Calculated properties

With DFT-r2SCAN, we obtain for an O atom (bonded to 3 Ga; 3.41 Å from the defect) at interstitial H (charge +1; as a hydroxyl; nearest metals Zn at 2.4 Å, In at 2.6 Å, In at 2.6 Å, Ga at 2.9 Å and Ga at 3.0 Å) in In-Ga-Zn oxide (amorphous, 1:2:1 metal atomic ratio) (remark: such values missed their lab check; a learned potential made the glass) a quadrupole coupling C_Q of ¹⁷O of 5.51 MHz and a field-gradient asymmetry η of 0.48. With HSE06 ΔSCF on r²SCAN+rVV10 geometries, we obtain for a C atom (in CH3; bonded to 3 H, and to Si of the surface) of reacted AlMe2(OiPr) (split into C4H10AlO (on O) and CH3 (on Si)) on amorphous SiO2 with 4.1 OH per nm² (coverage 0.69 per nm²) (remark: not checked against measurements; one small patch, and a learned potential made the glass; the surface is metastable, as it has a lower form; other products may be lower) a core-level C 1s binding-energy shift (relative to C bonded to 3 H and Al in gaseous AlMe2(OiPr)) of 0.64 eV. With ωB97X-D3(BJ), we obtain for the initial complex formed between Mo(CO)5 and HI in the gas phase before the oxidative-addition step that yields MoHI(CO)5 (spin multiplicity 1) a I-H distance (bond that the reaction breaks) of 1.61 Å, a I-H Mayer bond order (bond that the reaction breaks) of 0.95, a Mo-I distance (bond that the reaction forms) of 2.80 Å, a Mo-I Mayer bond order (bond that the reaction forms) of 0.52, a Mo-H distance (bond that the reaction forms) of 3.54 Å and a Mo-H Mayer bond order (bond that the reaction forms) of 0.00. Calculations on a Zn atom (bonded to 5 O; to 4 O without the defect; 2.98 Å from the defect) at interstitial H (charge -1; as a hydroxyl; nearest metals Ga at 2.4 Å, Zn at 2.5 Å, Zn at 2.6 Å, Ga at 2.8 Å and Ga at 3.0 Å) in In-Ga-Zn oxide (amorphous, 1:1:4 metal atomic ratio) with DFT-r2SCAN (remark: such values missed their lab check; a learned potential made the glass; it may ionize in a larger cell; metals trap two of the electrons, and in HSE06 such forms are almost never as stable as charge +1) yield a quadrupole coupling C_Q of ⁶⁷Zn of -24.5 MHz and a field-gradient asymmetry η of 0.20.